Calculated properties

formula & space group & case & theory & remark & result \\
\hline
triclinic Ag$_2$CdZn$_3$Ga$_2$S$_8$ & P1 & Ga-site Ti (Ti$_{\mathrm{Ga}}$) (site 2 of 2), on 1 of 4 sublattice sites & DFT-r2SCAN & - & substitution energy -0.95 eV \\
URuSb & P-62m & Ir substituting for Ru (next to 3 Sb and 6 U), 1 in 9 & SevenNet-l3i5 (machine-learned potential) & - & substitution energy -0.72 eV \\
monoclinic Cd$_8$S$_3$Se$_3$Te$_2$ & Pm & neutral H interstitial (H$_{\mathrm{i}}$), supercell size: 32 atoms, reference: pure elements & PBEsol+D3 & doubtful: it includes the strain energy of another functional's geometry & defect formation energy 1.39 eV \\
tetragonal TiTaNbRh & P4mm & - & PET-OMat-S (machine-learned potential) & - & lowest optical phonon at the zone centre (negative if imaginary) 123.8 cm⁻¹ \\
monoclinic NbW$_3$Se$_4$Te$_4$ & Pm & neutral Nb antisite on the Te site (Nb$_{\mathrm{Te}}$) (site 2 of 4), supercell size: 24 atoms, reference: pure elements & DFT (LDA) & doubtful: it includes the strain energy of another functional's geometry & defect formation energy 2.77 eV \\
(11-20) rhombohedral MgCd$_4$Se$_2$Te$_3$ surface & R3m & t$_{film}$ = 6.7 Å & DFT (LDA) & - & ionization energy 5.54 eV \\
(110) monoclinic PdAu$_3$Al surface & C2/m & t$_{film}$ = 11.4 Å & BEEF-vdW & - & work function 4.92 eV \\
orthorhombic TaNb$_3$C$_2$ & Pmn2$_1$ & neutral Nb vacancy (V$_{\mathrm{Nb}}$) (site 1 of 3), supercell of 24 atoms & DFT-HSE06 & - & density of states within about 0.4 eV of the Fermi level 0.340 states/eV per atom \\
orthorhombic Pt$_2$CuAl & Pmmm & neutral Pt vacancy (V$_{\mathrm{Pt}}$), supercell of 32 atoms & DFT-r2SCAN & - & density of states within about 0.4 eV of the Fermi level 0.253 states/eV per atom \\
orthorhombic Zr$_2$Ir$_2$SiGe & Pmn2$_1$ & - & SevenNet-0 (machine-learned potential) & - & transverse speed of sound in a polycrystal 1.892 km/s; elastic Debye temperature 249.0 K \\
monoclinic SrWO$_4$ & C2/c & Sr-site vanadium, on 1 of 4 sublattice sites & DFT-r2SCAN & - & net spin moment of the cell 3 μB; largest spin moment on one atom 2.369 μB \\
tetragonal HfZrTi$_2$O$_8$ & P422 & - & DFT-HSE06 & doubtful: it includes the strain energy of another functional's geometry & energy of mixing from HfTiO4 and ZrTiO4 in the P4/nbm structure 0.328 meV/atom \\
monoclinic SnGeBi$_4$Se$_8$ & Cm & two-dimensional (2D) nanosheet, thickness 1 layer & r²SCAN+D3(BJ) & - & energy of formation -0.34 eV/atom \\
(010) orthorhombic VCr$_3$ surface & Cmcm & t$_{film}$ = 8.0 Å & DFT (LDA) & - & density of states within about 0.2 eV of the Fermi level 0.975 states/eV per atom \\
hexagonal NbTe$_2$ & P6$_3$/mmc & two-dimensional (2D) nanosheet, thickness 1 layer & OFR2 & doubtful: it includes the strain energy of another functional's geometry & energy of formation -0.44 eV/atom \\
rhombohedral BaFe$_2$B$_2$O$_7$ & R32 & - & DFT-r2SCAN & not the ground state & largest spin moment on one atom 3.851 μB \\